Simulation summary

When V3Si on Si(001), with segregated Au is calculated with r²SCAN with HSE06 band edges (remark: this method failed its lab check), the Ec − EF at the interface is 0.58 eV and the EF − Ev at the interface is 0.54 eV. We ran r²SCAN+rVV10 on ZrO2(001) (P42/nmc) on Si2N2O(110) (Cmc21) and found that its work of separation per unit area is 2.65 J/m², its closest atomic contact across the interface is 1.66 Å and its dipole-induced potential shift at the interface is -0.45 eV. We ran r²SCAN+rVV10 with HSE06 band edges on an InSe(0001) (P-6m2)/GaP(111)B (F-43m) stack and found that its VBM of the film relative to the substrate is -1.08 eV and its CBM of the film relative to the substrate is -2.19 eV. When CdSe(10-10) (P63mc) on SiS2(110) (Ibam) is calculated with r²SCAN+rVV10, the work of separation per unit area is 0.15 J/m², the closest atomic contact across the interface is 3.21 Å and the dipole-induced potential shift at the interface is 0.22 eV. We ran r²SCAN+rVV10 with HSE06 band edges on a PbSe(111) (Fm-3m)/Si3N4(10-10) (P63/m) stack and found that its VBM of the film relative to the substrate is 1.25 eV. We ran r²SCAN with HSE06 band edges on largely disordered AgRu on amorphous Al2O3 with 4.5 O/nm² between them (remark: a learned potential made the glass; doubtful) and found that its EF − Ev at the interface is 3.299 eV. We ran r²SCAN+rVV10 on Nb2Se3(10-1) (P21/m) on SrCO3(101) (Pnma) and found that its closest atomic contact across the interface is 2.25 Å and its dipole-induced potential shift at the interface is 0.69 eV. When Fm-3m MgS(100) on I41/a BaMoO4(001) is calculated with r²SCAN+rVV10, the work of separation per unit area is 0.60 J/m², the closest atomic contact across the interface is 2.07 Å and the dipole-induced potential shift at the interface is 0.88 eV.